First-principles data

According to r²SCAN, interstitial H in a TaC(001)/m-HfO₂(001)/TaC(001) stack (3.8 Å inside the electrode from interface 2, 7.5×10¹³ per cm²) (remark: one site in one model) has a shortest bond length of the H atom, to C of 1.12 Å and a Bader charge on H of -0.18 e.